Simulation summary

* In3GaP4 (Cm), (010) surface, 4.1 Å film: PBEsol ionization potential (IP) 5.45 eV
* YScInN$_{3}$(010) surface (Imm2), 9.4 Å thick film: PBEsol average nearest-neighbour interatomic distance 2.258 angstrom, height difference between the highest and lowest nuclei in the film 7.073 angstrom, minimum nearest-neighbour distance 2.185 angstrom